L12 YPt3, (001) plane strained biaxially by +2%
functional: PBEsol
in-plane ρ0 × λ (⊥ c): 10.60 10⁻¹⁶ Ω m²
ρ0 × λ (∥ c): 10.15 10⁻¹⁶ Ω m²
strain energy per atom: 10.54 meV/atom
average in-plane stress (σxx + σyy)/2 (tensile > 0): 4.756 GPa

ordered Zr0.5Ti0.5N (R3m)
functional: PBEsol
in-plane ρ0 × λ (⊥ c): 13.05 10⁻¹⁶ Ω m²
ρ0 × λ (∥ c): 13.47 10⁻¹⁶ Ω m²

TaW2 (P-3m1)
functional: r2SCAN
in-plane ρ0 × λ (⊥ c): 9.120 10⁻¹⁶ Ω m²
ρ0 × λ (∥ c): 9.011 10⁻¹⁶ Ω m²

face-centered tetragonal indium, (001) plane strained biaxially by +1%
functional: LDA
in-plane ρ0 × λ (⊥ c): 7.015 10⁻¹⁶ Ω m²
ρ0 × λ (∥ c): 7.560 10⁻¹⁶ Ω m²

NiAs-type PtSb
functional: PBEsol
in-plane ρ0 × λ (⊥ c): 10.05 10⁻¹⁶ Ω m²
ρ0 × λ (∥ c): 11.42 10⁻¹⁶ Ω m²

PtAl (R-3m)
functional: r2SCAN
in-plane ρ0 × λ (⊥ c): 13.68 10⁻¹⁶ Ω m²
ρ0 × λ (∥ c): 7.354 10⁻¹⁶ Ω m²

HfVNbN3 (I4mm)
functional: PBEsol
in-plane ρ0 × λ (⊥ c): 4.648 10⁻¹⁶ Ω m²
ρ0 × λ (∥ c): 164.1 10⁻¹⁶ Ω m²
ν (Hill average): 0.334
longitudinal sound velocity vl (polycrystalline): 6.732 km s⁻¹
polycrystalline shear wave velocity: 3.364 km s⁻¹
Debye temperature ΘD from the average sound velocity: 515.6 K

Ta3Ru2Ti (P4/mmm)
functional: PBEsol
in-plane ρ0 × λ (⊥ c): 12.21 10⁻¹⁶ Ω m²
ρ0 × λ (∥ c): 22.25 10⁻¹⁶ Ω m²
ν (Hill average): 0.371

hexagonal silver oxide (P-3m1)
functional: r2SCAN
in-plane ρ0 × λ (⊥ c): 11.36 10⁻¹⁶ Ω m²
ρ0 × λ (∥ c): 11.44 10⁻¹⁶ Ω m²

D022 hafnium trialuminide (I4/mmm)
functional: PBEsol
in-plane ρ0 × λ (⊥ c): 14.88 10⁻¹⁶ Ω m²
ρ0 × λ (∥ c): 15.71 10⁻¹⁶ Ω m²

delta-titanium hydride, (001) plane strained biaxially by -4.5%
functional: PBEsol
in-plane ρ0 × λ (⊥ c): 16.16 10⁻¹⁶ Ω m²
ρ0 × λ (∥ c): 22.68 10⁻¹⁶ Ω m²
strain energy per atom: 1.890 meV/atom
average in-plane stress (σxx + σyy)/2 (tensile > 0): -4.168 GPa

hcp silver
functional: PBE
in-plane ρ0 × λ (⊥ c): 8.475 10⁻¹⁶ Ω m²
ρ0 × λ (∥ c): 9.028 10⁻¹⁶ Ω m²

face-centered cubic gold, (001) plane strained biaxially by -1%
functional: PW91
in-plane ρ0 × λ (⊥ c): 8.723 10⁻¹⁶ Ω m²
ρ0 × λ (∥ c): 8.614 10⁻¹⁶ Ω m²
average in-plane stress (σxx + σyy)/2 (tensile > 0): -0.397 GPa

hexagonal magnesium diboride
functional: PBE
in-plane ρ0 × λ (⊥ c): 8.518 10⁻¹⁶ Ω m²
ρ0 × λ (∥ c): 10.61 10⁻¹⁶ Ω m²

α′-Ag3In (Pm-3m), (001) plane strained biaxially by -1.5%
functional: PBEsol
in-plane ρ0 × λ (⊥ c): 8.873 10⁻¹⁶ Ω m²
ρ0 × λ (∥ c): 9.303 10⁻¹⁶ Ω m²

TaNb2CN2 (P3m1)
functional: PBEsol
in-plane ρ0 × λ (⊥ c): 10.95 10⁻¹⁶ Ω m²
ρ0 × λ (∥ c): 34.75 10⁻¹⁶ Ω m²
ν (Hill average): 0.237
longitudinal sound velocity vl (polycrystalline): 7.625 km s⁻¹
polycrystalline shear wave velocity: 4.476 km s⁻¹
Debye temperature ΘD from the average sound velocity: 667.5 K

L11 NiCu (R-3m)
functional: PBEsol
in-plane ρ0 × λ (⊥ c): 6.064 10⁻¹⁶ Ω m²
ρ0 × λ (∥ c): 10.94 10⁻¹⁶ Ω m²

Y2B (R-3m)
functional: PBEsol
in-plane ρ0 × λ (⊥ c): 8.752 10⁻¹⁶ Ω m²
ρ0 × λ (∥ c): 16.25 10⁻¹⁶ Ω m²

WMoBSi (P3m1)
functional: PBEsol
in-plane ρ0 × λ (⊥ c): 9.740 10⁻¹⁶ Ω m²
ρ0 × λ (∥ c): 8.115 10⁻¹⁶ Ω m²

TiNbMoC2 (R3m)
functional: PBEsol
in-plane ρ0 × λ (⊥ c): 14.65 10⁻¹⁶ Ω m²
ρ0 × λ (∥ c): 14.67 10⁻¹⁶ Ω m²
ν (Hill average): 0.261
longitudinal sound velocity vl (polycrystalline): 7.676 km s⁻¹
polycrystalline shear wave velocity: 4.362 km s⁻¹
Debye temperature ΘD from the average sound velocity: 632.3 K

body-centered cubic molybdenum, (001) plane strained biaxially by -0.8%
functional: PBEsol
in-plane ρ0 × λ (⊥ c): 5.786 10⁻¹⁶ Ω m²
ρ0 × λ (∥ c): 5.786 10⁻¹⁶ Ω m²
strain energy per atom: 3.678 meV/atom
average in-plane stress (σxx + σyy)/2 (tensile > 0): -4.774 GPa

Ta3Ru2Al (P4/mmm)
functional: PBEsol
in-plane ρ0 × λ (⊥ c): 9.618 10⁻¹⁶ Ω m²
ρ0 × λ (∥ c): 34.28 10⁻¹⁶ Ω m²
ν (Hill average): 0.314
longitudinal sound velocity vl (polycrystalline): 4.857 km s⁻¹
polycrystalline shear wave velocity: 2.532 km s⁻¹
Debye temperature ΘD from the average sound velocity: 334.8 K

WNbGeSi3 (P4mm)
functional: PBEsol
in-plane ρ0 × λ (⊥ c): 17.22 10⁻¹⁶ Ω m²
ρ0 × λ (∥ c): 62.87 10⁻¹⁶ Ω m²
ν (Hill average): 0.182
longitudinal sound velocity vl (polycrystalline): 6.981 km s⁻¹
polycrystalline shear wave velocity: 4.353 km s⁻¹
Debye temperature ΘD from the average sound velocity: 589.2 K

rock-salt scandium monosulfide, (111) plane strained biaxially by +1%
functional: PBEsol
in-plane ρ0 × λ (⊥ c): 8.693 10⁻¹⁶ Ω m²
ρ0 × λ (∥ c): 8.630 10⁻¹⁶ Ω m²
strain energy per atom: 1.755 meV/atom
average in-plane stress (σxx + σyy)/2 (tensile > 0): 1.559 GPa

TaWN (P3m1), lattice fixed to that of TaWC
functional: r2SCAN
in-plane ρ0 × λ (⊥ c): 7.113 10⁻¹⁶ Ω m²
ρ0 × λ (∥ c): 5.615 10⁻¹⁶ Ω m²

NiAs-type SnCu (P63/mmc), (0001) biaxial strain, ε∥ = +2.4%, ε⊥ = 0
functional: PBEsol
in-plane ρ0 × λ (⊥ c): 8.566 10⁻¹⁶ Ω m²
ρ0 × λ (∥ c): 10.36 10⁻¹⁶ Ω m²
strain energy per atom: 13.81 meV/atom
average in-plane stress (σxx + σyy)/2 (tensile > 0): 4.773 GPa

fcc Ir (Fm-3m), +1.2% uniaxial strain along [001]
functional: AM05
in-plane ρ0 × λ (⊥ c): 3.731 10⁻¹⁶ Ω m²
ρ0 × λ (∥ c): 3.624 10⁻¹⁶ Ω m²

ε-hafnium dihydride (I4/mmm)
functional: PBE
in-plane ρ0 × λ (⊥ c): 19.13 10⁻¹⁶ Ω m²
ρ0 × λ (∥ c): 17.79 10⁻¹⁶ Ω m²

hexagonal nickel selenide
functional: PBEsol
in-plane ρ0 × λ (⊥ c): 10.76 10⁻¹⁶ Ω m²
ρ0 × λ (∥ c): 5.862 10⁻¹⁶ Ω m²
ν (Hill average): 0.398
longitudinal sound velocity vl (polycrystalline): 4.794 km s⁻¹
polycrystalline shear wave velocity: 1.970 km s⁻¹
Debye temperature ΘD from the average sound velocity: 271.0 K

AlB2-type yttrium diboride, at 6 GPa
functional: BLYP
in-plane ρ0 × λ (⊥ c): 10.86 10⁻¹⁶ Ω m²
ρ0 × λ (∥ c): 14.68 10⁻¹⁶ Ω m²

TiRhAl2 (P3m1), on the lattice of TiAgAl2
functional: PBEsol
in-plane ρ0 × λ (⊥ c): 9.241 10⁻¹⁶ Ω m²
ρ0 × λ (∥ c): 12.05 10⁻¹⁶ Ω m²

ZrNbCN (P3m1), lattice fixed to that of VNbCN
functional: PBEsol
in-plane ρ0 × λ (⊥ c): 19.33 10⁻¹⁶ Ω m²
ρ0 × λ (∥ c): 11.59 10⁻¹⁶ Ω m²